Calculated properties

## BaPtN [P42/mmc], neutral Pt vacancy, 24-atom cell
MGGAC results
DOS within ~0.4 eV of E<sub>F</sub>: 0.437 states/eV per atom

## Hf<sub>2</sub>WAlGa<sub>2</sub> [C2/m]
MACE-MPA-0 (machine-learned potential) results
bulk modulus B: 169 GPa

## CaPtGa [P-6m2], neutral calcium vacancy, 36-atom supercell
r2SCAN+SOC results
DOS within ~0.4 eV of E<sub>F</sub>: 0.515 states/eV per atom

## Fe<sub>6</sub>CoGe [R-3m], neutral antisite germanium on the cobalt sublattice, pure-element reservoirs, 32-atom supercell
PET-OMat-S (machine-learned potential) results
E<sub>f</sub>: -0.10 eV

## NaCl-type tin(II) selenide (110) surface, thickness t = 6.3 Å
GGA-PBEsol results
workfunction: 4.24 eV
experiment: SnSe (Pnma): work function = 3.9 eV

## Ca<sub>4</sub>Bi<sub>4</sub>O<sub>8</sub>I<sub>3</sub>Br [Cm]
MACE-MPA-0+D3(BJ) (machine-learned potential) results
heat of formation: -2.15 eV/atom

## SrCl4 [P-1], (100) surface, 5.1 Å film
PBEsol+D3(BJ) results
electron affinity χ: 4.93 eV

## AuGa<sub>2</sub>Se<sub>4</sub> [P-42m], germanium substitutional on gallium, substitution level 1/8
GGA-PBEsol results
DOS within ~0.4 eV of E<sub>F</sub>: 0.413 states/eV per atom

## Bi<sub>2</sub>SSe<sub>2</sub> (001) surface [Pnma], thickness t = 17.3 Å
r2SCAN+rVV10 results
specific surface energy: 0.43 J m⁻²

## ZrNbCAs [P-3m1]
PET-OMat-S (machine-learned potential) results
remark: without LO-TO splitting
maximum zone-center phonon frequency (no LO-TO splitting): 566 cm-1

## RbVBr<sub>3</sub>, film with its surfaces parallel to the (10-10) planes, thickness of about 13 Å, with substitution of the outermost Rb by K
HSE06 hybrid DFT results
remark: doubtful: this k-mesh is coarse for a metal
electron affinity χ: 1.55 eV

## beta-tricalcium dinitride, silver substitutional on calcium, substitution level 1/18
r2SCAN+D3(BJ) results
total magnetization of the cell: 1 μB
maximum local spin moment: 0.207 μB

## W<sub>2</sub>S<sub>3</sub>Te, isolated sheet
HSE06+SOC results
computed max. energy gap near E<sub>F</sub>: 1.850 eV
computed HOMO-LUMO gap: 1.850 eV

## La<sub>2</sub>PoH<sub>4</sub> [R-3m], bismuth substitutional on polonium, substitution level 1/4
optB88-vdW results
remark: doubtful: it includes the strain energy of another functional's geometry
energy of substitution: 1.55 eV

## TiW<sub>2</sub>AgAl<sub>5</sub> (010) surface [Fmm2], thickness t = 6.7 Å
GGA-PBEsol results
workfunction: 4.42 eV

## CaY<sub>2</sub>Pd (110) surface [P4/mmm], thickness t = 7.5 Å
r2SCAN meta-GGA results
DOS within ~0.2 eV of E<sub>F</sub>: 0.906 states/eV per atom

## Sc<sub>3</sub>Ru<sub>2</sub>Ir [P4/mmm]
GGA-PBEsol results
bulk modulus B: 169 GPa

## chalcopyrite AGS (110) surface, thickness t = 4.0 Å
r2SCAN meta-GGA results
remark: doubtful: it includes the strain energy of another functional's geometry
specific surface energy: 0.38 J m⁻²

## KAcCl4 [P4/mmm], Li substituting for K, 1 in 4
GGA-PBEsol results
energy of substitution: 0.94 eV

## PtAu [P4/mmm]
r2SCAN meta-GGA results
ρ: 19.87 g/cm3
avg. NN distance r<sub>NN</sub>: 2.818 angstrom
mean interatomic distance between platinum and its 12 nearest neighbouring atoms: 2.852 angstrom
mean interatomic distance between gold and its 12 nearest neighbouring atoms: 2.852 angstrom

## Pb5S2I6 [C2/m], sheet, 1 layer
vdW-DF-cx results
harmonic average of the effective mass of holes over crystal directions: 1.740 m0

## YSiTe<sub>3</sub> [P-31m], isolated sheet, 3 ML
LDA+SOC results
electron effective mass: 0.35 m0

## MgCoGe (100) surface [P4/nmm], thickness t = 17.3 Å
MACE-MPA-0 (machine-learned potential) results
specific surface energy: 1.20 J m⁻²

## TaSi<sub>2</sub> (tantalum disilicide) [P3<sub>1</sub>12], beryllium substitutional on silicon, substitution level 1/18
r2SCAN+SOC results
energy of substitution: 0.42 eV

## PdP<sub>3</sub> (palladium triphosphide) [Im-3], sulfur substitutional on phosphorus, substitution level 1/24
r2SCAN meta-GGA results
energy of substitution: 0.47 eV

## Rb<sub>2</sub>ReFCl<sub>5</sub> [I4mm], bromine substitutional on chlorine (site 1 of 2), substitution level 1/20
HSE06 hybrid DFT results
lattice constant a: 7.188 angstrom
c: 10.06 angstrom
average distance from the impurity site to its closest neighbour: 2.506 angstrom
atomic volume change ΔΩ/Ω<sub>0</sub>: 0.996 %

## AuAg12Sn3 [Amm2], neutral Sn-on-Ag antisite (site 1 of 7), 32-atom cell, from the pure elements
GGA-PBEsol results
E<sub>f</sub>: 0.21 eV

## Cs<sub>5</sub>CuSb<sub>2</sub> (11-20) surface [R-3m], thickness t = 9.5 Å
r2SCAN meta-GGA results
computed lowest direct band-gap energy E<sub>dir</sub>: 0.455 eV

## YCuMnTe<sub>3</sub> [Cmcm], iron substitutional on manganese, substitution level 1/6
DFT-LDA results
maximum local spin moment: 4.473 μB

## Nb<sub>3</sub>V<sub>2</sub>Ru<sub>3</sub> [Amm2]
GGA-PBEsol results
atomic volume: 14.8 Å³ per atom

## Mg<sub>5</sub>PdZn<sub>2</sub> [Fmmm], neutral palladium vacancy, 32-atom supercell
HSE06 hybrid DFT results
DOS within ~0.4 eV of E<sub>F</sub>: 0.276 states/eV per atom

## La<sub>2</sub>RuAgC [P4/mmm], cadmium substitutional on silver, substitution level 1/6
r2SCAN meta-GGA results
energy of substitution: -0.16 eV